We ran PBEsol on ordered Si₀.₂₅Ge₀.₇₅N in Pm, monoclinic and found that its polycrystalline longitudinal elastic wave velocity vl is 6.229 km s⁻¹, its transverse acoustic velocity vT in polycrystalline form is 3.783 km s⁻¹ and its elastic-constant Debye temperature TD is 515.8 K.
We ran PBEsol on MoAlO4 in Cmmm and found that its polycrystalline longitudinal elastic wave velocity vl is 9.021 km s⁻¹, its transverse acoustic velocity vT in polycrystalline form is 5.128 km s⁻¹ and its elastic-constant Debye temperature TD is 792.0 K.
We ran SevenNet-0 (machine-learned potential) on Al₂Lu₆O in Fm3̄m, cubic and found that its polycrystalline longitudinal elastic wave velocity vl is 2.812 km s⁻¹, its transverse acoustic velocity vT in polycrystalline form is 1.166 km s⁻¹ and its elastic-constant Debye temperature TD is 138.3 K.
When Mo₃TaZr₂ in P2/m, monoclinic is calculated with PBEsol, the polycrystalline longitudinal elastic wave velocity vl is 4.982 km s⁻¹, the transverse acoustic velocity vT in polycrystalline form is 2.321 km s⁻¹ and the elastic-constant Debye temperature TD is 300.5 K.
When SnCoCl₄F₂ in P1̄, triclinic is calculated with PBEsol, the polycrystalline longitudinal elastic wave velocity vl is 4.011 km s⁻¹, the transverse acoustic velocity vT in polycrystalline form is 2.410 km s⁻¹ and the elastic-constant Debye temperature TD is 291.8 K.
When Ag₂Lu₃YO₄ in Amm2, orthorhombic is calculated with PBEsol, the polycrystalline longitudinal elastic wave velocity vl is 4.007 km s⁻¹, the transverse acoustic velocity vT in polycrystalline form is 2.100 km s⁻¹ and the elastic-constant Debye temperature TD is 272.9 K.
When ordered ZrSi₀.₇₅Ge₁.₂₅ in Cm, monoclinic is calculated with PBEsol, the polycrystalline longitudinal elastic wave velocity vl is 6.104 km s⁻¹, the transverse acoustic velocity vT in polycrystalline form is 3.681 km s⁻¹ and the elastic-constant Debye temperature TD is 469.5 K.
When WRe₂V₃P₆ in P3̄1m, trigonal is calculated with PBEsol, the polycrystalline longitudinal elastic wave velocity vl is 6.791 km s⁻¹, the transverse acoustic velocity vT in polycrystalline form is 4.020 km s⁻¹ and the elastic-constant Debye temperature TD is 559.1 K.
We ran PBEsol on Cd₃MgBa₂Sb₄ in C222, orthorhombic and found that its polycrystalline longitudinal elastic wave velocity vl is 3.094 km s⁻¹, its transverse acoustic velocity vT in polycrystalline form is 1.571 km s⁻¹ and its elastic-constant Debye temperature TD is 169.5 K.
When pyrite-type GeN₂ is calculated with PET-OMAD-S (machine-learned potential), the polycrystalline longitudinal elastic wave velocity vl is 9.120 km s⁻¹, the transverse acoustic velocity vT in polycrystalline form is 5.972 km s⁻¹ and the elastic-constant Debye temperature TD is 952.3 K.
We ran SevenNet-l3i5 (machine-learned potential) on Cu₄AlTa in F4̄3m, cubic and found that its polycrystalline longitudinal elastic wave velocity vl is 4.583 km s⁻¹, its transverse acoustic velocity vT in polycrystalline form is 2.078 km s⁻¹ and its elastic-constant Debye temperature TD is 294.4 K.
When Ba9TeSe2 in C2/m is calculated with PBEsol, the polycrystalline longitudinal elastic wave velocity vl is 2.207 km s⁻¹, the transverse acoustic velocity vT in polycrystalline form is 1.132 km s⁻¹ and the elastic-constant Debye temperature TD is 101.5 K.
We ran PBEsol on ordered Rh₅Zn₀.₅Cd₀.₅ in I4/mmm, tetragonal and found that its polycrystalline longitudinal elastic wave velocity vl is 5.813 km s⁻¹, its transverse acoustic velocity vT in polycrystalline form is 3.183 km s⁻¹ and its elastic-constant Debye temperature TD is 439.6 K.
When Al₆CuAg in Fm3̄m, cubic is calculated with EAM (force field), the polycrystalline longitudinal elastic wave velocity vl is 5.981 km s⁻¹, the transverse acoustic velocity vT in polycrystalline form is 2.893 km s⁻¹ and the elastic-constant Debye temperature TD is 383.2 K.
We ran PBEsol on CaNaRb₂F₆ in Fm3̄m, cubic and found that its polycrystalline longitudinal elastic wave velocity vl is 3.955 km s⁻¹, its transverse acoustic velocity vT in polycrystalline form is 2.025 km s⁻¹ and its elastic-constant Debye temperature TD is 260.6 K.
When Bi₇SbO₁₂ in P1, triclinic is calculated with PBEsol, the polycrystalline longitudinal elastic wave velocity vl is 2.651 km s⁻¹, the transverse acoustic velocity vT in polycrystalline form is 1.690 km s⁻¹ and the elastic-constant Debye temperature TD is 213.1 K.
We ran PET-OMAD-S (machine-learned potential) on antifluorite distrontium silicide and found that its polycrystalline longitudinal elastic wave velocity vl is 3.775 km s⁻¹, its transverse acoustic velocity vT in polycrystalline form is 2.096 km s⁻¹ and its elastic-constant Debye temperature TD is 211.5 K.
We ran PBEsol on Ga₂AgLiTe₄ in I4̄, tetragonal and found that its polycrystalline longitudinal elastic wave velocity vl is 3.283 km s⁻¹, its transverse acoustic velocity vT in polycrystalline form is 1.669 km s⁻¹ and its elastic-constant Debye temperature TD is 180.2 K.
We ran PET-OMAD-S (machine-learned potential) on InZn₂Ca in Fm3̄m, cubic and found that its polycrystalline longitudinal elastic wave velocity vl is 3.698 km s⁻¹, its transverse acoustic velocity vT in polycrystalline form is 1.973 km s⁻¹ and its elastic-constant Debye temperature TD is 243.0 K.
When Dy2CuAu in Fm-3m is calculated with PET-OMat-S (machine-learned potential), the polycrystalline longitudinal elastic wave velocity vl is 3.219 km s⁻¹, the transverse acoustic velocity vT in polycrystalline form is 1.588 km s⁻¹ and the elastic-constant Debye temperature TD is 189.2 K.
We ran PBEsol on EuIrCuZn in R3m and found that its polycrystalline longitudinal elastic wave velocity vl is 3.381 km s⁻¹, its transverse acoustic velocity vT in polycrystalline form is 1.835 km s⁻¹ and its elastic-constant Debye temperature TD is 228.2 K.
When Ni₂RhTi in I4/mmm, tetragonal is calculated with PBEsol, the polycrystalline longitudinal elastic wave velocity vl is 6.229 km s⁻¹, the transverse acoustic velocity vT in polycrystalline form is 3.280 km s⁻¹ and the elastic-constant Debye temperature TD is 474.2 K.
When Al₄ScY in F4̄3m, cubic is calculated with MACE-MPA-0 (machine-learned potential), the polycrystalline longitudinal elastic wave velocity vl is 6.912 km s⁻¹, the transverse acoustic velocity vT in polycrystalline form is 4.186 km s⁻¹ and the elastic-constant Debye temperature TD is 513.2 K.
When In3Al2P2As3 in Imm2 is calculated with PBEsol, the polycrystalline longitudinal elastic wave velocity vl is 4.923 km s⁻¹, the transverse acoustic velocity vT in polycrystalline form is 2.695 km s⁻¹ and the elastic-constant Debye temperature TD is 306.7 K.